{"formula": "InP:Si (F-43m, N_Si = 3.1×10²⁰ cm⁻³, 1.56% of In sites)", "case": "neutral dopant repeated periodically, cell clamped at the dopant-free r2SCAN+rVV10 lattice, SO coupling ignored", "xc": "LAK on r2SCAN geometries", "remark": "not checked against measurements; the sampled k-points may miss some valleys", "Fermi energy above the conduction band edge for jellium doping of the pure host to the same electron density [eV]": 0.728}
{"formula": "Zr2Al2O7 (amorphous)", "case": "reaction Al-O + NH3 → Al-NH2 + H-O of one molecule with one Al-O bond, at one 1.85 Å bond picked as typical, with the attacked Al bonded to 6 O, and the leaving O to 2 Al and 1 Zr at angles of 111° and 114° to the bond, at the transition state", "xc": "r2SCAN+rVV10", "remark": "a learned potential made the glass; other bonds change too; the attacked bond doesn't fully break", "Bader charge on Al at the site of attack [e]": 2.50, "leaving O Bader charge [e]": -1.52, "Bader charge of the molecule-derived N [e]": -1.66, "net Bader charge on the transferring H [e]": 0.55}
{"formula": "perovskite-phase CaTiO3", "case": "(001) film, biaxial ε_∥ = 0%, SG Pnma, pc axes a ≤ b, monodomain, 0 K, const. strain", "xc": "r2SCAN+rVV10 with PBEsol's Born charges and ε∞", "remark": "this method missed its lab check; functionals disagree over twofold along one direction; r2SCAN+rVV10 overestimates undoped CaTiO3's permittivity", "lowest principal value of the static dielectric constant κ": 382, "intermediate principal static relative permittivity": 405, "highest principal value of the static permittivity tensor": 540}
{"formula": "CH3NC* + O* → CH2NC* + OH* on Cu(111)", "xc": "rev-vdW-DF2", "remark": "not checked against measurements", "surface reaction energy ΔE, each adsorbate in its own cell [eV]": 0.24}
{"formula": "gas-phase dissociative electron attachment e⁻ + TaCl(OMe) → TaCl⁻ + OCH3", "xc": "r2SCAN-D4//ωB97X-D3(BJ)", "remark": "not checked against measurements; a ground state's spin is unsure", "0 K thermochemical limit for the reaction [eV]": 4.30}
{"formula": "hydroxylated wz-ZnO(0001) (5.6 μ-OH nm⁻²)", "case": "Cl atom (in BCl; bonded to B) of reacted BCl3 (split into BCl (on O) and 2 × Cl (on Zn)), coverage = 0.92/nm2", "xc": "r2SCAN ΔSCF on r2SCAN+rVV10 geometries", "remark": "not checked against measurements; the slab has an unscreened polarization field; other products may be lower", "Cl 2p3/2 CLS vs. B-bonded Cl in gas-phase BCl3 [eV]": -3.83, "Cl 2p3/2 BE shift, initial-state part (reference: Cl bonded to B in gas-phase BCl3) [eV]": -2.81, "core-hole screening part of the Cl 2p3/2 CLS relative to Cl bonded to B in an isolated BCl3 molecule [eV]": -1.02}
{"formula": "bare AlAs(110) surface", "case": "reaction Ga (adatom) + Al (top layer) → Ga (top layer) + Al (adatom) (incorporation of an adatom), cell cross-section 1.36 nm² parallel to the surface", "xc": "r2SCAN+rVV10", "remark": "not checked against measurements; includes a rearrangement of the surface", "E_incorp (negative if energetically favourable) [eV]": 0.67}
{"formula": "monoclinic gallium(III) oxide", "case": "O_i-Ge_Ga pair, charge -1, on the Ga site with 4 O at 1.84 to 1.87 Å, atom: O with 1 Ge at 1.81 Å, 2 Ga at 1.92 to 2.04 Å and 2 O at 2.30 to 2.33 Å, part of the defect", "xc": "PBEsol ΔSCF on r2SCAN geometries", "remark": "such values missed their lab check", "O 1s binding energy minus its site-averaged value in the defect-free lattice [eV]": -1.80}